r²SCAN gives Pb$_2$TiBaO$_6$ [P4mm] a m$_e$* of 0.25 m0.
LDA predicts that TlRb$_2$Cl$_5$ [I4mm] has a m$_e$* of 0.44 m0.
HSE predicts that Cs2SnCl2At2 [I4/mmm] has a m$_e$* of 0.30 m0.
r2SCAN+rVV10 gives SnPbS$_2$ [Amm2] (+2% isotropic strain within the (001) plane) (remark: doubtful: the k-points may have missed a band edge, or a crossing of bands) a m$_e$* of 0.22 m0.